Simulation summary

| Crystal | System | Theory | Result |
|---|---|---|---|
| the gas-phase protolysis RhCp(CO)2 + CH3SH → Rh(CH3S)(CO)2 + CpH | - | ωB97M-V//ωB97X-D3(BJ) | Eckart-barrier tunneling enhancement factor at the highest saddle point at 100 °C 1; Eckart-barrier tunneling enhancement factor at the highest saddle point at 200 °C 1; Eckart-barrier tunneling enhancement factor at the highest saddle point at 300 °C 1; Eckart-barrier tunneling enhancement factor at the highest saddle point at 400 °C 1 |
| the gas-phase oxygen transfer Ir(Me-amd)(CO) + N2O → IrO(Me-amd)(CO) + N2 | Me-amd: N,N'-dimethylacetamidinate | ωB97M-V//ωB97X-D3(BJ) | κ_Eck at 100 °C for the highest TS along the path on the singlet PES 1; κ_Eck at 200 °C for the highest TS along the path on the singlet PES 1; κ_Eck at 300 °C for the highest TS along the path on the singlet PES 1; κ_Eck at 400 °C for the highest TS along the path on the singlet PES 1 |
| In(CH3)3 + (CH3)2NNH2 → In(CH3N(CH3)NH)(CH3)2 + CH4 (protonolysis, gas phase) | - | ωB97M-V//ωB97X-D3(BJ) | Eckart-barrier tunneling enhancement factor at the highest saddle point at 100 °C 6.7; Eckart-barrier tunneling enhancement factor at the highest saddle point at 200 °C 2.9; Eckart-barrier tunneling enhancement factor at the highest saddle point at 300 °C 2; Eckart-barrier tunneling enhancement factor at the highest saddle point at 400 °C 1.7 |
| vapor-phase ligand metathesis of Ni(CH2CHCH2)2 with GeH4 giving NiH(CH2CHCH2) and GeH3CH2CHCH2 | - | ωB97M-V//ωB97X-D3(BJ) | Eckart-barrier tunneling enhancement factor at the highest saddle point at 100 °C 1; Eckart-barrier tunneling enhancement factor at the highest saddle point at 200 °C 1; Eckart-barrier tunneling enhancement factor at the highest saddle point at 300 °C 1; Eckart-barrier tunneling enhancement factor at the highest saddle point at 400 °C 1 |
| gas-phase reaction SiF3I + HI → SiF2I2 + HF | - | ωB97M-V//ωB97X-D3(BJ) | Eckart-barrier tunneling enhancement factor at the highest saddle point at 100 °C 1; Eckart-barrier tunneling enhancement factor at the highest saddle point at 200 °C 1; Eckart-barrier tunneling enhancement factor at the highest saddle point at 300 °C 1; Eckart-barrier tunneling enhancement factor at the highest saddle point at 400 °C 1 |
| gas-phase reaction AlH(CH3)I + HI → AlHI2 + CH4 | - | ωB97M-V//ωB97X-D3(BJ) | Eckart-barrier tunneling enhancement factor at the highest saddle point at 100 °C 1.4; Eckart-barrier tunneling enhancement factor at the highest saddle point at 200 °C 1.3; Eckart-barrier tunneling enhancement factor at the highest saddle point at 300 °C 1.2; Eckart-barrier tunneling enhancement factor at the highest saddle point at 400 °C 1.1 |
| gas-phase reaction SiBr4 + HN(CH3)2 → SiBr3N(CH3)2 + HBr | - | ωB97M-V//ωB97X-D3(BJ) | Eckart-barrier tunneling enhancement factor at the highest saddle point at 100 °C 1; Eckart-barrier tunneling enhancement factor at the highest saddle point at 200 °C 1; Eckart-barrier tunneling enhancement factor at the highest saddle point at 300 °C 1; Eckart-barrier tunneling enhancement factor at the highest saddle point at 400 °C 1 |
| vapor-phase oxidative addition (OA) step CoCl2 + CH3OH → CoH(CH3O)Cl2 | - | ωB97M-V//ωB97X-D3(BJ) | Eckart tunneling factor at the highest transition state (100 °C, doublet path) 1.8; Eckart tunneling factor at the highest transition state (200 °C, doublet path) 1.4; Eckart tunneling factor at the highest transition state (300 °C, doublet path) 1.3; Eckart tunneling factor at the highest transition state (400 °C, doublet path) 1.2 |
| gas-phase protolysis Ti(CH3CH(CH3)O)4 + CH3OH → Ti(CH3CH(CH3)O)3(CH3O) + CH3CH(CH3)OH | - | ωB97M-V//ωB97X-D3(BJ) | Eckart-barrier tunneling enhancement factor at the highest saddle point at 100 °C 1; Eckart-barrier tunneling enhancement factor at the highest saddle point at 200 °C 1; Eckart-barrier tunneling enhancement factor at the highest saddle point at 300 °C 1; Eckart-barrier tunneling enhancement factor at the highest saddle point at 400 °C 1 |
| gas-phase reaction AlH(CH3)2 + H2O2 → AlH(CH3)(OOH) + CH4 | - | ωB97M-V//ωB97X-D3(BJ) | Eckart-barrier tunneling enhancement factor at the highest saddle point at 100 °C 1; Eckart-barrier tunneling enhancement factor at the highest saddle point at 200 °C 1; Eckart-barrier tunneling enhancement factor at the highest saddle point at 300 °C 1; Eckart-barrier tunneling enhancement factor at the highest saddle point at 400 °C 1 |
| the gas-phase protolysis GeH2Cl2 + H2 → GeH3Cl + HCl | - | ωB97M-V//ωB97X-D3(BJ) | Eckart-barrier tunneling enhancement factor at the highest saddle point at 100 °C 1.7; Eckart-barrier tunneling enhancement factor at the highest saddle point at 200 °C 1.4; Eckart-barrier tunneling enhancement factor at the highest saddle point at 300 °C 1.2; Eckart-barrier tunneling enhancement factor at the highest saddle point at 400 °C 1.2 |